Calculated properties

| formula | functional | remark | result |
|---|---|---|---|
| amorphous Si78Ca13P9 oxide | r2SCAN | a learned potential made the glass | static dielectric constant 5.15 |
| amorphous La66Ti34 oxide | r²SCAN+rVV10 | a learned potential made the glass | density 5.578 g/cm³; Young's modulus 89.4 GPa; mean coordination of the cations 6.40; mean bond length 2.332 Å; formation energy -3.64 eV/atom |
| a-Ge15Si22Te24Se39 (at.%) | r2SCAN | a learned potential made the glass | static dielectric constant 9.57 |
| amorphous Ge26As24Ga6Se44 | a learned potential | - | density 4.562 g/cm³; number density 36.24 atoms/nm³; mean coordination 2.944 |